Relaxed structures from a DFT study of these cases:
- the reaction Fe* + NH3(g) → Fe(NH3)* at a top Fe atom (originally bonded to 5 Cl) on FeCl2(10-14)
- the reaction Fe(NH3)* + 2 Cl* → Fe vacancy + FeCl2(NH3)(g) at a top Fe atom (originally bonded to 5 Cl) on FeCl2(10-14)
- the reaction Fe* + 2 Cl* → Fe vacancy + FeCl2(g) at a top Fe atom (originally bonded to 5 Cl) on FeCl2(10-14)
- the reaction Fe* + 2 Cl* + NH3(g) → Fe vacancy + FeCl2(NH3)(g) at a top Fe atom (originally bonded to 5 Cl) on FeCl2(10-14)
- the etch reaction FeCl2(s) + NH3(g) → FeCl2(NH3)(g) of bulk FeCl2 (C2/m)
- a top Fe atom (originally bonded to 5 Cl) carrying 1 NH3 on FeCl2(10-14)

They can include metastable forms and reference structures, such as a clean host or a free molecule. Learned potentials proposed many of the starting structures, and made any amorphous part.

A slab (Cl48Fe24H3N, net moment 96 μB), relaxed in r2SCAN+rVV10 with the first 18 atoms held:
76
Lattice="12.7054 0 0 4.7494 11.7843 0 0 0 27.5" pbc="T T F"
Cl 12.694 0.236 6
Cl 2.897 2.197 6.006
Cl 5.807 4.163 6.002
Cl 8.714 6.128 6.001
Cl 11.624 8.093 6
Cl 14.535 10.052 6.007
Cl 7.803 0.85 6.391
Cl 10.709 2.814 6.392
Cl 13.62 4.779 6.391
Cl 3.822 6.742 6.392
Cl 6.731 8.708 6.392
Cl 9.64 10.672 6.392
Fe 10.369 0.434 6.54
Fe 13.275 2.403 6.539
Fe 3.48 4.364 6.538
Fe 6.388 6.33 6.539
Fe 9.296 8.295 6.538
Fe 12.207 10.258 6.539
Cl 10.177 0.484 8.924
Fe 7.79 0.959 8.863
Cl 5.407 1.409 8.884
Cl 13.079 2.442 8.923
Fe 10.696 2.922 8.864
Cl 8.314 3.374 8.893
Cl 3.285 4.421 8.92
Fe 13.604 4.882 8.863
Cl 11.222 5.337 8.893
Cl 6.183 6.382 8.921
Fe 3.801 6.865 8.865
Cl 14.127 7.302 8.899
Cl 9.1 8.342 8.919
Fe 6.715 8.817 8.879
Cl 4.338 9.285 8.915
Cl 12.015 10.304 8.917
Fe 9.631 10.778 8.857
Cl 7.237 11.229 8.927
Cl 2.904 1.871 11.317
Cl 5.803 3.827 11.333
Cl 8.7 5.785 11.338
Cl 11.599 7.748 11.341
Cl 14.522 9.709 11.328
Cl 9.652 10.84 11.348
Cl 7.787 1.022 11.356
Fe 5.345 1.436 11.382
Cl 10.693 2.985 11.36
Fe 8.259 3.394 11.391
Cl 13.598 4.948 11.359
Fe 11.161 5.358 11.389
Cl 3.798 6.919 11.37
Fe 14.058 7.329 11.402
Cl 6.715 8.861 11.377
Fe 4.29 9.282 11.406
Fe 7.214 11.256 11.424
Cl 4.754 11.673 11.523
Fe 2.922 2.014 13.692
Fe 5.818 4.007 13.716
Fe 8.719 5.97 13.718
Fe 11.622 7.928 13.723
Fe 14.505 9.948 13.697
Cl 5.286 1.504 13.861
Cl 8.161 3.459 13.871
Cl 11.056 5.405 13.869
Cl 13.945 7.368 13.868
Cl 4.108 9.29 13.91
Cl 7.242 11.311 13.853
Fe 0.013 0.029 13.994
Cl 10.367 0.39 14.166
Cl 13.411 2.35 14.252
Cl 3.594 4.266 14.267
Cl 6.492 6.248 14.269
Cl 9.395 8.199 14.285
Cl 12.281 10.16 14.284
N 4.994 11.474 16.095
H 5.512 10.624 16.291
H 0.732 0.466 16.53
H 16.785 11.398 16.528

A slab (Cl48Fe24H3N, net moment 96 μB), relaxed in r2SCAN+rVV10 with the first 18 atoms held:
76
Lattice="12.7054 0 0 4.7494 11.7843 0 0 0 27.5" pbc="T T F"
Cl 12.694 0.236 6
Cl 2.897 2.197 6.006
Cl 5.807 4.163 6.002
Cl 8.714 6.128 6.001
Cl 11.624 8.093 6
Cl 14.535 10.052 6.007
Cl 7.803 0.85 6.391
Cl 10.709 2.814 6.392
Cl 13.62 4.779 6.391
Cl 3.822 6.742 6.392
Cl 6.731 8.708 6.392
Cl 9.64 10.672 6.392
Fe 10.369 0.434 6.54
Fe 13.275 2.403 6.539
Fe 3.48 4.364 6.538
Fe 6.388 6.33 6.539
Fe 9.296 8.295 6.538
Fe 12.207 10.258 6.539
Fe 7.779 0.956 8.845
Fe 10.716 2.936 8.819
Cl 10.173 0.484 8.931
Cl 5.395 1.39 8.936
Cl 13.093 2.439 8.92
Cl 8.311 3.382 8.887
Cl 3.285 4.397 8.919
Fe 13.612 4.889 8.865
Cl 11.241 5.36 8.89
Cl 6.192 6.36 8.913
Fe 3.815 6.84 8.886
Cl 9.138 8.315 8.911
Fe 6.746 8.798 8.878
Cl 4.329 9.263 8.947
Cl 12.034 10.295 8.923
Fe 9.634 10.754 8.861
Cl 14.156 7.315 8.961
Cl 7.251 11.197 8.978
Cl 7.765 1.017 11.333
Cl 10.711 3.026 11.284
Cl 6.77 8.784 11.342
Fe 8.247 3.439 11.362
Cl 5.828 3.857 11.392
Cl 13.607 4.932 11.364
Fe 11.17 5.404 11.401
Cl 8.732 5.833 11.355
Cl 3.837 6.823 11.384
Cl 11.675 7.764 11.428
Fe 4.351 9.201 11.397
Cl 9.655 10.8 11.356
Fe 5.328 1.442 11.466
Cl 2.943 1.853 11.464
Fe 14.134 7.288 11.471
Fe 7.254 11.181 11.551
Cl 4.851 11.604 11.553
Cl 14.605 9.64 11.704
H 9.996 0.587 12.594
N 10.376 0.787 13.516
H 10.571 1.785 13.524
Fe 8.706 5.874 13.746
Cl 8.258 3.411 13.797
Fe 5.71 3.846 13.775
Fe 11.676 7.791 13.816
Cl 4.421 9.154 13.841
Cl 5.459 1.445 13.904
Fe 2.848 1.717 13.857
Cl 11.1 5.313 13.87
Cl 14.041 7.132 13.994
Cl 7.43 11.169 13.962
Fe 16.926 11.594 14.043
H 9.623 0.643 14.184
Cl 6.421 6.031 14.303
Fe 14.696 9.463 14.301
Cl 3.419 3.92 14.417
Cl 9.432 8.052 14.359
Cl 12.422 9.984 14.407
Cl 13.238 1.831 14.539
Cl 15.536 10.79 15.98

A slab (Cl48Fe24H3N, net moment 96 μB), relaxed in r2SCAN+rVV10 with the first 18 atoms held:
76
Lattice="12.7054 0 0 4.7494 11.7843 0 0 0 27.5" pbc="T T F"
Cl 12.694 0.236 6
Cl 2.897 2.197 6.006
Cl 5.807 4.163 6.002
Cl 8.714 6.128 6.001
Cl 11.624 8.093 6
Cl 14.535 10.052 6.007
Cl 7.803 0.85 6.391
Cl 10.709 2.814 6.392
Cl 13.62 4.779 6.391
Cl 3.822 6.742 6.392
Cl 6.731 8.708 6.392
Cl 9.64 10.672 6.392
Fe 10.369 0.434 6.54
Fe 13.275 2.403 6.539
Fe 3.48 4.364 6.538
Fe 6.388 6.33 6.539
Fe 9.296 8.295 6.538
Fe 12.207 10.258 6.539
Fe 7.801 0.958 8.841
Fe 10.694 2.944 8.826
Cl 10.185 0.482 8.928
Cl 13.078 2.447 8.921
Cl 8.302 3.381 8.872
Cl 3.281 4.398 8.918
Fe 13.608 4.888 8.864
Cl 11.233 5.367 8.895
Cl 6.191 6.364 8.912
Fe 3.813 6.842 8.885
Cl 9.145 8.311 8.911
Fe 6.753 8.803 8.873
Cl 4.329 9.268 8.941
Cl 12.025 10.302 8.924
Fe 9.621 10.751 8.862
Cl 5.405 1.389 8.958
Cl 14.152 7.314 8.954
Cl 7.253 11.203 8.968
Cl 7.813 1.027 11.33
Cl 10.685 3.035 11.292
Cl 6.768 8.799 11.331
Fe 8.204 3.422 11.364
Cl 5.787 3.838 11.391
Cl 13.6 4.939 11.368
Fe 11.172 5.411 11.396
Cl 8.706 5.797 11.376
Cl 3.835 6.826 11.377
Cl 11.672 7.769 11.421
Fe 4.343 9.213 11.384
Cl 9.636 10.778 11.362
Fe 5.337 1.413 11.466
Cl 2.921 1.859 11.464
Fe 14.138 7.297 11.462
Fe 7.253 11.213 11.561
Cl 4.853 11.619 11.555
Cl 14.607 9.649 11.684
H 9.954 0.525 12.73
H 10.668 1.801 13.432
N 10.436 0.821 13.576
Cl 5.449 1.377 13.844
Fe 2.893 1.693 13.846
Fe 5.784 3.868 13.784
Fe 8.702 5.933 13.771
Fe 11.694 7.821 13.805
Cl 4.423 9.157 13.819
Cl 8.199 3.416 13.863
Cl 11.078 5.333 13.87
Cl 14.044 7.146 13.988
Cl 7.385 11.155 13.986
Fe 16.992 11.609 14.064
H 9.755 0.793 14.33
Cl 6.458 6.103 14.33
Cl 9.459 8.112 14.345
Fe 14.715 9.477 14.299
Cl 3.524 3.931 14.4
Cl 12.45 10.017 14.385
Cl 13.285 1.879 14.53
Cl 15.583 10.765 15.995
